* 4H-silicon carbide, Re_Si defect, 4H polytype, charge +2, spin 1/2, on the quasi-cubic site of Si, about C1 symmetry, nucleus: Re with 4 C at 1.94 to 1.95 Å, part of the defect and with the most spin: DD-PBE0 on HSE06 geometries (remark: transition-metal guests' couplings missed their lab check; the orbital term is left out, and may be large) anisotropic ¹⁸⁷Re hyperfine constant b (A∥ = a + 2b) -161 MHz